Computed values

r2SCAN run on Si at the fcc Ir Σ9 (221)[1-10] symmetric tilt GB, preferred segregation site, areal solute density 1/0.89 nm⁻² finished: closest Si-Ir separation at the solute atom = 2.23 Å, Bader charge of the Si solute = 1.95 e, volume of the Voronoi polyhedron around the Si solute = 12.0 Å3